Simulation summary

I4$_{1}$/amd YSi$_{2}$(001) covered by Fm$\bar{3}$m TiC(100) by r²SCAN+rVV10 => ideal work of separation (W$_{sep}$) 2.25 J/m2, shortest distance across the interface 1.81 Å, Φ(TiC) − Φ(YSi$_{2}$) 0.123 eV